Task: estimate the r2SCAN result for H diffusion along the coincidence interface of Ru(0001) with N-terminated wurtzite AlN(000-1) (lattices matched 4:3 by surface cells, in-plane rotation 30°, AlN lattice strained to fit by 0.5% and 0.5%) (remark: this method missed its lab check; an idealized interface).
Answer: E_segr vs the solute in its ground-state site in bulk Ru (<0 = bound) -0.07 eV

Q: What does r2SCAN give for Mo diffusion along the (11-21)[1-100] symmetric tilt grain boundary in hcp Ru (remark: this method missed its lab check)?
A: The E_segr vs the solute in its ground-state site in bulk Ru (<0 = bound) is -0.18 eV.

Q: What does PBEsol give for Al diffusion along the coincidence interface of Ru(0001) with Si-terminated 3C-SiC(111) (lattices matched 4:3 by surface cells, in-plane rotation 30°, SiC lattice strained to fit by 1.4% and 1.4%) (remark: the same calculation in r2SCAN missed its lab check; an idealized interface; metastable, as the host can rebuild around the defect)?
A: The E_segr vs the solute in its ground-state site in bulk Ru (<0 = bound) is -0.58 eV.